According to PET-OMAD-S (machine-learned potential), nitrogen substituting for carbon (site 2 of 2) in tungsten carbide (W₂C) (P3̄1m) (1 in 9) has a substitution energy E_sub of -0.40 eV.
According to PET-OMAD-S (machine-learned potential), Cl substituting for S in zinc-blende CdS (F-43m) (1 in 16) has a substitution energy E_sub of 0.00 eV.
According to PBEsol, bismuth substituting for silicon in SnCdSi₂O₇ (C2) (1 in 6) (remark: doubtful) has a substitution energy E_sub of 7.24 eV.
According to rVV10, phosphorus substituting for sulfur (site 4 of 4) in 6R-TaS₂ (1 in 16) has a substitution energy E_sub of 1.95 eV.
According to PBE+D3(BJ), Ga substituting for Si in CrSiTe3 (R-3) (1 in 6) has a substitution energy E_sub of 0.05 eV.
At the MACE-MPA-0 (machine-learned potential) level, Pb substituting for Al (next to 9 Al, 2 Mo and 3 Ru) in MoRuAl4 (Cmmm) (1 in 24) shows a substitution energy E_sub of 2.32 eV.
According to PBE, silver substituting for palladium in C15 Laves phase Pd₂Ba (1 in 16) (remark: doubtful: it includes the strain energy of another functional's geometry) has a substitution energy E_sub of 0.71 eV.
At the PET-OMat-S+D3(BJ) (machine-learned potential) level, Pb substituting for Ga in In3GaSe2S2 (P3m1) (under -3% of biaxial strain in the (0001) plane, 1 in 4) shows a substitution energy E_sub of 1.09 eV.
According to r2SCAN, selenium substituting for phosphorus (8-fold site) in tungsten phosphide (WP₂) (C2/m) (1 in 24) has a substitution energy E_sub of 1.18 eV.
According to PET-OMAD-S+D3(BJ) (machine-learned potential), N substituting for S (site 2 of 3) in W4S3Se5 (P3m1) (1 in 9) has a substitution energy E_sub of 1.58 eV.
At the PBE+D3(BJ) level, antimony substituting for tellurium in ordered SnSSe₀.₅Te₀.₅ (P3m1) (under -2% of biaxial strain in the (0001) plane (on the ordered crystal's own axes), 1 in 4) shows a substitution energy E_sub of 0.08 eV.
At the PBEsol level, platinum substituting for nickel (next to 3 Co, 8 Fe and 1 Ni) in Fe-Co-Ni compound Fe₂CoNi (Pmm2) (1 in 6) shows a substitution energy E_sub of -0.26 eV.
According to LDA, silicon substituting for aluminum (next to 3 Ni) in Ni-Cu-Al compound NiCuAl₄ (P3m1) (1 in 16) (remark: doubtful: it includes the strain energy of another functional's geometry) has a substitution energy E_sub of 0.07 eV.
According to PW91, indium substituting for zinc (6-fold site) in zinc tin oxide (Zn₂Sn₃O₈) (P6₃mc) (1 in 4) (remark: doubtful: it includes the strain energy of another functional's geometry) has a substitution energy E_sub of 0.06 eV.
According to r2SCAN, arsenic substituting for silicon (site 3 of 4) in platinum palladium silicide (Pt₃PdSi₄) (Pm) (1 in 16) (remark: doubtful: it includes the strain energy of another functional's geometry) has a substitution energy E_sub of 1.13 eV.
At the PBE+D3(BJ) level, Zn substituting for In (site 2 of 3) in In3GaP3As (Cm) (1 in 12) (remark: doubtful: it includes the strain energy of another functional's geometry) shows a substitution energy E_sub of 0.55 eV.
According to r2SCAN, hydrogen substituting for oxygen (site 1 of 3) in ordered Sn₀.₇₅Ge₀.₂₅O₂ (Immm) (1 in 16) has a substitution energy E_sub of 4.76 eV.
According to PBE+D3, bismuth substituting for tellurium (site 1 of 2) in ordered In₀.₅Ga₀.₅Se₀.₅Te₀.₅ (P1) (1 in 8) (remark: doubtful: it includes the strain energy of another functional's geometry) has a substitution energy E_sub of 1.26 eV.
At the PW91 level, lanthanum substituting for barium in ScBaGeH (P6̄m2) (1 in 8) (remark: doubtful: it includes the strain energy of another functional's geometry) shows a substitution energy E_sub of 0.15 eV.
According to MACE-MPA-0 (machine-learned potential), sodium substituting for magnesium (site 1 of 4) in ordered Mg₂Ge₀.₅Si₀.₅O₄ (Ima2) (1 in 8) has a substitution energy E_sub of 3.53 eV.
According to revPBE, Si substituting for Al in ScIn2AlN4 (P-42m) (1 in 4) (remark: doubtful: it includes the strain energy of another functional's geometry) has a substitution energy E_sub of 0.85 eV.
According to MACE-MPA-0 (machine-learned potential), iron substituting for vanadium in Ta-V-Mo compound TaV₄Mo (F4̄3m) (1 in 16) has a substitution energy E_sub of -0.20 eV.
At the PBEsol level, fluorine substituting for oxygen (site 2 of 3) in magnesium zinc oxide (MgZn₅O₆) (P31m) (1 in 18) shows a substitution energy E_sub of 0.20 eV.
According to PBEsol, boron substituting for silicon (site 1 of 3) in ordered Ge₀.₇Si₀.₃ (Cm) (1 in 9) (remark: doubtful) has a substitution energy E_sub of 0.88 eV.